## interstitial Si near the interface of SiO2 on Si3N4, 6.6 Å into the amorphous Si3N4 from interface 2, bonded to 4 N at charge +4, bonded to 1 H + 2 N + 1 Si at charge -2, Fermi level at the VBM of amorphous Si3N4, against Si
HISS results
remark: one site in one model; the defect moves or rebonds away from this site; not checked against measurements
E_form(q = 0): 0.16 eV